La2Cu3GaGe4 (P-4m2) by DFT-r2SCAN => states at the Fermi level 0.20 per eV per atom
Y4Sn2Ge (C2/m) by DFT-r2SCAN => site moments (Sn) -0.03 μB, site moments (Ge) -0.06 μB
Ir2HfAl (P4/mmm) by DFT-r2SCAN => plasma frequency 6.24 eV, rms Fermi velocity 8.26 ×10⁵ m/s, resistivity times mean free path 11.2 ×10⁻¹⁶ Ω m², lowest plasma frequency 5.76 eV, highest plasma frequency 7.10 eV, resistivity times mean free path along best axis 8.72 ×10⁻¹⁶ Ω m²
Cr2NiPt5 (Pbam) by DFT-r2SCAN => site moments (Cr) 3.05 μB, site moments (Ni) -0.99 μB
Tl2Ca3I8 (C2/m) by r²SCAN+rVV10 => computed band gap 3.82 eV
Nb2RhPt (I4/mmm) by DFT-r2SCAN => states at Fermi level with spin-orbit coupling 0.72 per eV per atom, cohesive energy with spin-orbit coupling 6.38 eV/atom
AgNiCo4S8 (F-43m) by DFT-r2SCAN (remark: metallic, and in good metals electrons carry most of the heat) => bulk over shear modulus 2.81, longitudinal sound speed 5.62 km/s, transverse sound speed 2.76 km/s, mean sound speed 3.10 km/s, Debye temperature 370 K, minimum lattice thermal conductivity 0.99 W/(m K)
Rb2USi4O12 (P-1) by r²SCAN shifted to the HSE06 gap+SOC => refractive index at 589 nm (at 52° from b) 1.59, refractive index at 589 nm (at 7° from c) 1.59, refractive index at 589 nm (at 35° from a) 1.64
Cr3Mn (P4/mmm) by DFT-r2SCAN => magnetic moment 0.23 μB per atom
TlFeO3 (Pnma) by r²SCAN+U => electron effective mass 0.28 electron masses
Ca6AsP2I3 (C2/m) by r²SCAN+rVV10 => shear modulus 24.4 GPa, Young's modulus 60.0 GPa, Poisson ratio 0.23, density 3.54 g/cm³, hydrostatic bulk modulus 36.9 GPa, universal anisotropy index 0.21
SrCuVO4(OH) (P2_12_12_1) by DFT-HSE06 => computed least direct gap 3.98 eV
K3TlU2Te6 (C2/m) by r²SCAN+rVV10 shifted to the HSE06 gap => refractive index at 589 nm (at 28° from c) 2.64, refractive index at 589 nm (at 40° from b) 3.09, refractive index at 589 nm (at 50° from b) 3.12
Ag2MgGaS4 (I-4) by DFT-r2SCAN => volume 22.2 Å³ per atom
Sc3TaAl8 (R3m) by DFT-r2SCAN => reflectance (450 nm) 58 %, reflectance (550 nm) 60 %, reflectance (633 nm) 61 %, reflectance (650 nm) 61 %
RbTa(AsO4)2 (C2/m) by DFT-r2SCAN => quadrupole coupling size (Ta) 568 MHz, highest NQR line (Ta) 109 MHz, field gradient Vzz (As) -12.9 ×10²¹ V/m², field gradient's asymmetry (As) 0.15, quadrupole coupling size (As) 96.9 MHz, highest NQR line (As) 48.6 MHz
Zn3BeTe4 (I-42m) by r²SCAN+rVV10 => hole mass (in the ab plane) 0.48 m_e, hole mass (along c) 0.47 m_e
Li3Mn2USe6 (C2/m) by r²SCAN shifted to the HSE06 gap => refractive index at long wavelengths 2.86, electronic permittivity 8.20, refractive index at 589 nm 2.39, birefringence at long wavelengths 0.258, birefringence at 589 nm 0.120, onset of direct absorption at 1 per μm 1.32 eV
Sc2InB2 (Cmmm) by DFT-r2SCAN => states at the Fermi level 0.36 per eV per atom
Rb2MnPu2Se6 (C2/m) by r²SCAN+rVV10 => field gradient Vzz (Rb) -5.36 ×10²¹ V/m², field gradient's asymmetry (Rb) 0.05, quadrupole coupling size (Rb) 17.3 MHz, highest NQR line (Rb) 8.65 MHz, field gradient Vzz (Mn) 0.50 ×10²¹ V/m², field gradient's asymmetry (Mn) 0.90
rock-salt InSe (Fm-3m) by DFT-r2SCAN => electrons per atom (filled shells, In 5s) 1.4, band centre from the Fermi level (filled shells, In 5s) -4.68 eV, electrons per atom (filled shells, In 5p) 1.4, electrons per atom (filled shells, Se 4p) 4.5, band centre from the Fermi level (filled shells, Se 4p) -3.83 eV
NpSeI (Pmmn) by r²SCAN+rVV10 => magnetic moment 0.00 μB per atom
CoIrAl2 (P4/mmm) by DFT-r2SCAN => states at the Fermi level 0.19 per eV per atom
YPdPtAl (P6_3mc) by DFT-r2SCAN => unscreened plasma energy of free electrons 4.75 eV, least unscreened plasma energy over polarisations 4.02 eV, lowest plasmon 13.02 eV, plasmonic quality −ε1/ε2 at 633 nm 0.66, sunlight absorbed by an opaque piece 37 %, daylight through a 10 nm film 46 %